{"formula": "diamond cubic Si", "sg": "Fd-3m", "case": "interstitial Ti, charge +1, spin 3/2, about Td symmetry, nucleus: Si with 4 Si at 2.35 to 2.36 Å, 4.53 Å from the atom with the most spin, mean of 12 alike", "xc": "DD-PBE0 on HSE06 geometries", "remark": "the isotropic part lacks core polarization", "²⁹Si Fermi contact term [MHz]": -3.31, "axial spin-dipolar term b of the ²⁹Si A-tensor (A∥ = a_iso + 2b) [MHz]": -0.11}
{"formula": "4H-silicon carbide", "case": "Vac_Si-O_i, 4H polytype, charge +1, spin 1/2, on the hexagonal site of Si, about Cs symmetry, nucleus: Si with 4 C at 1.87 to 1.98 Å, 3.15 Å from the atom with the most spin", "xc": "DD-PBE0 on HSE06 geometries", "remark": "a lower, rearranged state exists; the isotropic part lacks core polarization", "²⁹Si Fermi contact term [MHz]": 2.63, "axial spin-dipolar term b of the ²⁹Si A-tensor (A∥ = a_iso + 2b) [MHz]": -0.43}
{"formula": "beta-silicon nitride", "case": "Mg_Si-O_N, charge 0, spin 1/2, on the N site with 3 Si at a mean 1.74 Å, about C1 symmetry, nucleus: Si with 4 N at 1.72 to 1.74 Å, 1.74 Å from the atom with the most spin, the lower in isotropic coupling's size of 2 such", "xc": "DD-PBE0 on HSE06 geometries", "remark": "the isotropic part lacks core polarization", "²⁹Si Fermi contact term [MHz]": 27.3, "axial spin-dipolar term b of the ²⁹Si A-tensor (A∥ = a_iso + 2b) [MHz]": 0.38}
{"formula": "α-quartz SiO2", "sg": "P3221", "case": "F on O's site next to a vacancy of O, charge 0, spin 1/2, about C1 symmetry, nucleus: Si with 2 O at 1.65 Å and 1 Si at 2.40 Å, part of the defect and with the most spin", "xc": "DD-PBE0 on HSE06 geometries", "remark": "the isotropic part lacks core polarization", "²⁹Si Fermi contact term [MHz]": -632, "axial spin-dipolar term b of the ²⁹Si A-tensor (A∥ = a_iso + 2b) [MHz]": -69.5}